Computed values

HSE06 run on ordered Mg0.25Hg0.25Zn0.5Se (space group #121) finished: m_h* (harmonic average over directions) = 0.331 m0, G_H = 21.79 GPa, E_Hill = 57.78 GPa, elastic stiffness constant C11 = 71.59 GPa, elastic stiffness constant C12 = 45.77 GPa, elastic stiffness constant C13 = 46.68 GPa
SOGGA run on Ir2CuZn (space group #99) finished: electronic DOS in a window of about ±0.4 eV centered on the Fermi energy = 0.712 states/eV per atom
PBEsol run on PtSb2 (space group Fm-3m) (remark: doubtful) finished: average Fermi velocity = 6.660 10⁵ m/s
PBEsol run on Sc2TiS4 (space group #65) finished: density = 3.429 g/cc, average distance from each atom to its closest neighbor = 2.493 Å, lattice parameter a = 7.314 Å, cell parameter along the b axis = 10.00 Å, unit-cell parameter c = 3.522 Å, average Ti-site bond length (6 nearest neighbors) = 2.487 Å
PBEsol run on ZrZn2Ge (space group P4/mmm) finished: electronic DOS in a window of about ±0.2 eV centered on the Fermi energy = 0.313 states/eV per atom, average Fermi velocity = 7.438 10⁵ m/s, G_H = 63.84 GPa, E_Hill = 161.5 GPa, elastic stiffness constant C11 = 206.3 GPa, elastic stiffness constant C12 = 84.04 GPa
PBEsol run on Cu2HgPbSSe3 (space group #8), constrained to the Cu2HgGeSSe3 lattice finished: electronic DOS in a window of about ±0.2 eV centered on the Fermi energy = 0.188 states/eV per atom
r2SCAN run on YCu3Ge (space group #99), constrained to the YPt3Ge lattice finished: calculated bandgap energy = 0.0 eV
rVV10+SOC run on NiGa2S4 (space group #12), uniaxial [010] strain of -4.5% finished: maximum spin magnetic moment on a single atom = 1.122 μ_B, largest absolute orbital contribution to an atom's magnetic moment = 0.092 μ_B